First-principles data

Crystal & Symmetry & Case & Functional & Result \\
\hline
wurtzite aluminum nitride & P6₃mc, no. 186 & Sc on the Al site, charge-neutral & PBEsol & on-site force constant of Sc (softest direction) 18.3 eV/Å²; on-site force constant of Sc (intermediate direction) 23.4 eV/Å²; on-site force constant of Sc (stiffest direction) 23.4 eV/Å² \\
β-silicon nitride & - & Sc on the Si site, in the q = -1 charge state & r2SCAN & on-site force constant of Sc (softest direction) 20.2 eV/Å²; on-site force constant of Sc (intermediate direction) 25.2 eV/Å²; on-site force constant of Sc (stiffest direction) 30.8 eV/Å² \\
indium gallium zinc oxide & R3m, no. 160 & Sc on the Zn site, ordered structure, +1 charge state & r2SCAN & on-site force constant of Sc (softest direction) 19.4 eV/Å²; on-site force constant of Sc (intermediate direction) 20.1 eV/Å²; on-site force constant of Sc (stiffest direction) 20.1 eV/Å² \\
zinc-blende indium phosphide & F4̄3m, no. 216 & Sc on the In site, charge-neutral & HSE06 & on-site force constant of Sc (in any direction) 9.8 eV/Å² \\